| crystal | symmetry | method | result | experiment |
|---|---|---|---|---|
| Ti2AlC | R-3m | r2SCAN | ρ 3.88 g cm⁻³; atomisation energy per atom 5.75 eV atom⁻¹; DOS at EF 0.561 per eV per atom | Ti2AlC (211 MAX phase, P63/mmc): density 4.1 g/cm³ |
| PtInSn | F-43m | r2SCAN | ρ 10.72 g cm⁻³; formation energy ΔEcp relative to the most competing phases -8 meV per atom; atomisation energy per atom 4.34 eV atom⁻¹; DOS at EF 0.30 per eV per atom | - |
| OsIrSiP3 | Pm | r2SCAN | ρ 9.28 g cm⁻³; formation energy ΔEcp relative to the most competing phases 105 meV per atom; atomisation energy per atom 5.59 eV atom⁻¹ | - |
| KNb2O5 | Pnma | r2SCAN | ρ 4.24 g cm⁻³; formation energy ΔEcp relative to the most competing phases 50 meV per atom; atomisation energy per atom 6.22 eV atom⁻¹ | - |
| BiInSe3 | R3m | r²SCAN+rVV10 | ρ 6.83 g cm⁻³; formation energy ΔEcp relative to the most competing phases 4 meV per atom; atomisation energy per atom 3.19 eV atom⁻¹ | - |
| MgCo2N2 | P-3m1 | r2SCAN | ρ 6.21 g cm⁻³; atomisation energy per atom 4.38 eV atom⁻¹; DOS at EF 0.201 per eV per atom | - |
| Sc2SnS4 | P2/m | r2SCAN | ρ 3.46 g cm⁻³; atomisation energy per atom 4.96 eV atom⁻¹ | - |
| bismuth orthoarsenate | I41/amd | r2SCAN | ρ 6.76 g cm⁻³; formation energy ΔEcp relative to the most competing phases 17 meV per atom; atomisation energy per atom 4.16 eV atom⁻¹ | BiAsO4 (monoclinic, P21/c): density 7.14 g/cm³ (298 K) |
| Cu2HgGeSe2S2 | C2 | r2SCAN | ρ 6.02 g cm⁻³; formation energy ΔEcp relative to the most competing phases 19 meV per atom; atomisation energy per atom 3.22 eV atom⁻¹ | - |
| AgMg23Mo7ReN32 | P1 | r²SCANh | ρ 3.99 g cm⁻³ | - |
| VGa2Al | I-4m2 | r²SCAN+rVV10 | ρ 6.35 g cm⁻³; formation energy ΔEcp relative to the most competing phases 13 meV per atom; atomisation energy per atom 3.97 eV atom⁻¹; DOS at EF 0.15 per eV per atom | - |
| Sc2WO6 | P42/mnm | r²SCAN+U | ρ 5.82 g cm⁻³ | - |
| CuIn5Te8 | P-42m | r²SCAN+rVV10 | ρ 5.76 g cm⁻³; formation energy ΔEcp relative to the most competing phases 7 meV per atom; atomisation energy per atom 3.07 eV atom⁻¹ | - |
| LiZr30Ge8N10Te4 | P2/m | r2SCAN | ρ 6.75 g cm⁻³; formation energy ΔEcp relative to the most competing phases 24 meV per atom; atomisation energy per atom 6.19 eV atom⁻¹; DOS at EF 0.38 per eV per atom | - |
| Lu3YO6 | R3 | r2SCAN | ρ 8.53 g cm⁻³; formation energy ΔEcp relative to the most competing phases 46 meV per atom; atomisation energy per atom 7.23 eV atom⁻¹ | - |
| Ti7S13 | P321 | r²SCAN+rVV10 | ρ 2.89 g cm⁻³; atomisation energy per atom 5.20 eV atom⁻¹; DOS at EF 0.301 per eV per atom | - |